compound; case; functional; remark; ΔBE(Zr 3d5/2) vs. the substrate peak [eV]; initial-state component of the Zr 3d5/2 binding energy shift with respect to the substrate line [eV]; final-state component of the Zr 3d5/2 CLS (referenced to the substrate line) [eV]
bare monoclinic ZrO2(-111); "surface Zr atom (bonded to 6 O, and to C of the adsorbate; 1.1 Å below the adsorbate-free surface's top heavy atom) beside intact adsorbed CO, coverage 0.75 per nm²"; r2SCAN ΔSCF on r2SCAN+rVV10 geometries; "its lab check passed, but had no case like this; less sure for a transition metal in a compound"; 0.19; 0.14; 0.05